Simulation summary

## Si₀.₅Ge₀.₅(001) 2×1 surface with spectator H adatoms away from the reaction site, its in-plane lattice fixed to that of Si (−2.0% strain), reaction Si2H6(g) → SiH3* + SiH3* (dissociative adsorption; SiH3 goes to the Si atom and SiH3 to the Ge atom) at the two atoms of one dimer (bare Si and bare Ge), 2.36 nm² slab cell
transition-state theory on HSE06-D3(BJ)//r2SCAN+rVV10 with a ωB97M-V cluster correction results
remark: r2SCAN+rVV10 missed its lab check on barriers; one random arrangement of the alloy
log k (base 10, s⁻¹) referenced to the adsorbed state, T = 800 °C: 7.8
log k (base 10, s⁻¹) referenced to the adsorbed state, T = 1000 °C: 8.6

## Si(110), with one H on each top Si atom, etch step (*Si)(*SiH)SiF2 + HF(g) + H2O(g) → (*Si)SiF3 + *SiH2 + H2O(g) (HF breaking the Si-Si chain bond, with H2O as the proton's relay; once the site has reacted with 1 HF), 1.25 nm² cell
transition-state theory on HSE06-D3(BJ)//r2SCAN+rVV10 with a ωB97M-V cluster correction results
remark: r2SCAN+rVV10 missed its lab check on barriers; a lower path may exist
decadic logarithm of the barrier-crossing rate constant in s⁻¹ from the adsorbed state at 25 °C: -13.6
decadic logarithm of the barrier-crossing rate constant in s⁻¹ from the adsorbed state at 250 °C: -3.2
decadic logarithm of the barrier-crossing rate constant in s⁻¹ from the adsorbed state at 600 °C: 2.4

## low-cristobalite SiO₂(101) with 4.9 single silanol groups per square nanometre, reaction O-H* + AlMe2(OiPr) → O-AlMe(OiPr)* + CH4 (first ligand exchange), 1.63 nm² slab cell
transition-state theory on r2SCAN+rVV10 results
remark: this method missed its lab check on barriers
log k (base 10, s⁻¹) referenced to the adsorbed state, T = 100 °C: 7.0
log k (base 10, s⁻¹) referenced to the adsorbed state, T = 200 °C: 8.4
log k (base 10, s⁻¹) referenced to the adsorbed state, T = 300 °C: 9.3
log k (base 10, s⁻¹) referenced to the adsorbed state, T = 400 °C: 9.9

## β-Si₃N₄(0001) with a mixed termination of 6.0 NH₂ nm⁻² and 6.0 NH nm⁻², etch step (*N)2(*NH)Ge(NH2) + HF(g) + H2O(g) → (*N)2(*NH)GeF + H2O(g) + NH3(g) (HF replacing NH2, with H2O as the proton's relay; Ge in place of the reacting Si atom), periodic slab with a lateral area of 1.50 nm²
transition-state theory on HSE06-D3(BJ)//r2SCAN+rVV10 with a CCSD(T) cluster correction results
remark: r2SCAN+rVV10 missed its lab check on barriers
decadic logarithm of the barrier-crossing rate constant in s⁻¹ from the adsorbed state at 25 °C: -4.3
decadic logarithm of the barrier-crossing rate constant in s⁻¹ from the adsorbed state at 250 °C: 2.7
decadic logarithm of the barrier-crossing rate constant in s⁻¹ from the adsorbed state at 600 °C: 6.5